[transition-state theory on r2SCAN+rVV10] bare W(110), reaction Mo(NtBu)2(NMe2)2 → Mo(NtBu)(NMe2)2* + NtBu* (Mo(NtBu)2(NMe2)2 = bis(tert-butylimido)bis(dimethylamido)molybdenum) at a full inhibitor layer of trimethoxy(propyl)silane (bound by Si(nPr)(OMe)3 → SiC5H13O2* + CH2O* + ½ H2; 2.0 per nm²), 1.48 nm² cell, gas at 10 Pa (remark: not checked against measurements; from a constrained structure, not a true saddle; its electronic state is in doubt; the final products' energy is unknown; with estimated vibrations): log10 of the site-normalized net reaction rate in s⁻¹ at 150 °C, with competing channels neglected = -90.6, log10 of the site-normalized net reaction rate in s⁻¹ at 250 °C, with competing channels neglected = -74.5, log10 of the site-normalized net reaction rate in s⁻¹ at 350 °C, with competing channels neglected = -63.6
[transition-state theory on rev-vdW-DF2//r2SCAN+rVV10] amorphous SiO2 surface with an OH density of 4.1 nm⁻², reaction O-H* + Si2Cl6 → O-Si(SiCl3)Cl2* + HCl, 1.45 nm² supercell, gas pressure 10 Pa (remark: this method missed its lab check on sticking probabilities; one patch of a glass that a learned potential made; the saddle may be that of another motion; the slab has a lower form): log10 of the site-normalized net reaction rate in s⁻¹ at 150 °C, with competing channels neglected = -3.8, log10 of the site-normalized net reaction rate in s⁻¹ at 250 °C, with competing channels neglected = -3.4, log10 of the site-normalized net reaction rate in s⁻¹ at 350 °C, with competing channels neglected = -3.1, log10 of the site-normalized net reaction rate in s⁻¹ at 450 °C, with competing channels neglected = -2.9
[transition-state theory on rev-vdW-DF2//r2SCAN+rVV10] non-crystalline Si3N4 with 4.3 surface NH2 and 4.3 surface NH per square nanometer, reaction Ru(tmm)(CO)3 → Ru(tmm)(CO)2* + CO (Ru(tmm)(CO)3 = tricarbonyl(trimethylenemethane)ruthenium) at a full inhibitor layer of CF3COOH (bound by CF3COOH + NH2* → C2O2F3* + NH3; 3.4 per nm²), 1.16 nm² supercell, gas pressure 10 Pa (remark: not checked against measurements; its edge-sharing tetrahedra may be unusually reactive; one patch of a glass that a learned potential made; the slab has a lower form; with estimated vibrations): log10 of the site-normalized net reaction rate in s⁻¹ at 150 °C, with competing channels neglected = -24.6, log10 of the site-normalized net reaction rate in s⁻¹ at 250 °C, with competing channels neglected = -19.9, log10 of the site-normalized net reaction rate in s⁻¹ at 350 °C, with competing channels neglected = -16.7
[transition-state theory on HSE06-D3(BJ)//r2SCAN+rVV10] amorphous HfO2 surface with an OH density of 6.7 nm⁻², reaction O-H* + HfCl4 → O-HfCl3* + HCl at a full inhibitor layer of iodoethane (bound by EtI → C2H5* + I*; 1.7 per nm²), less one molecule per cell,, 1.19 nm² supercell, gas pressure 10 Pa (remark: not checked against measurements; one patch of a glass that a learned potential made; with estimated vibrations): log10 of the site-normalized net reaction rate in s⁻¹ at 150 °C, with competing channels neglected = -5.1, log10 of the site-normalized net reaction rate in s⁻¹ at 250 °C, with competing channels neglected = -1.6, log10 of the site-normalized net reaction rate in s⁻¹ at 350 °C, with competing channels neglected = 0.7
[transition-state theory on r2SCAN+rVV10] clean (0001) surface of ruthenium, reaction Ru(dmbd)(CO)3 → C9H9O3Ru* + H* (by C-H scission; Ru(dmbd)(CO)3 = tricarbonyl(2,3-dimethylbutadiene)ruthenium) at a full inhibitor layer of (dimethylamino)trimethylsilane (bound by SiMe3(NMe2) → SiC5H14N* + ½ H2; 1.9 per nm²), 1.57 nm² supercell, gas pressure 10 Pa (remark: not checked against measurements; assumes that the H is carried off; the inhibitors move aside, over an unknown barrier; with estimated vibrations): log10 of the site-normalized net reaction rate in s⁻¹ at 150 °C, with competing channels neglected = -10.0, log10 of the site-normalized net reaction rate in s⁻¹ at 250 °C, with competing channels neglected = -8.6, log10 of the site-normalized net reaction rate in s⁻¹ at 350 °C, with competing channels neglected = -7.7
[transition-state theory on optB88-vdW//r2SCAN+rVV10] amorphous Al2O3 surface with an OH density of 7.2 nm⁻², reaction O-H* + PH2(tBu) → O-PH2* + isobutane (PH2(tBu) = (tert-butyl)phosphine), 1.11 nm² supercell, gas pressure 10 Pa (remark: r2SCAN+rVV10 missed its lab check on sticking probabilities; one patch of a glass that a learned potential made; other bonds change too; the slab has a lower form; with estimated vibrations): log10 of the site-normalized net reaction rate in s⁻¹ at 150 °C, with competing channels neglected = -22.2, log10 of the site-normalized net reaction rate in s⁻¹ at 250 °C, with competing channels neglected = -17.9, log10 of the site-normalized net reaction rate in s⁻¹ at 350 °C, with competing channels neglected = -15.0, log10 of the site-normalized net reaction rate in s⁻¹ at 450 °C, with competing channels neglected = -12.9
[transition-state theory on rev-vdW-DF2//r2SCAN+rVV10] clean (110) surface of molybdenum, reaction MoO2Cl2 → MoO2Cl* + Cl* at a full inhibitor layer of ethanol (bound by EtOH → C2H5O* + ½ H2; 5.9 per nm²), less one molecule per cell,, 1.54 nm² supercell, gas pressure 10 Pa (remark: not checked against measurements; an unconfirmed saddle; the product can fall back, so it assumes a further step that takes 1 s; the reference layer relaxed to a lower form; with estimated vibrations): log10 of the site-normalized net reaction rate in s⁻¹ at 250 °C, with competing channels neglected = 0.7, log10 of the site-normalized net reaction rate in s⁻¹ at 400 °C, with competing channels neglected = 0.6, log10 of the site-normalized net reaction rate in s⁻¹ at 550 °C, with competing channels neglected = 0.5